First-principles data

| formula | system | method | remark | initial-state Zr 3d binding energy shift due to the defect, for a single atom 1.7 Å from the defect centre [eV] | initial-state Hf 4f binding energy shift due to the defect, for a single atom 2.4 Å from the defect centre [eV] | initial-state O 1s binding energy shift due to the defect, for a single atom 2.5 Å from the defect centre [eV] | initial-state O 1s binding energy shift due to the defect, for a single atom 2.6 Å from the defect centre [eV] | defect-induced O 1s BE shift without final-state effects (mean of 2 atoms 2.8 Å from the defect center) [eV] | initial-state Hf 4f binding energy shift due to the defect, for a single atom 2.9 Å from the defect centre [eV] |
|---|---|---|---|---|---|---|---|---|---|
| orthorhombic Hf0.5Zr0.5O2(100) on amorphous SiO2 | O vacancy with added 2 H (charge 0; 0.9 Å into the orthorhombic Hf0.5Zr0.5O2 from the interface; nearest its centre are H at 0.8 Å, H at 0.9 Å and Zr at 1.7 Å) in a stack | PBEsol on HSE06 geometries | atoms' shifts narrowly missed their lab check; one small model of the interface; the alloy is an ordered stand-in | 0.10 | 0.20 | 0.16 | 0.05 | -0.05 | -0.22 |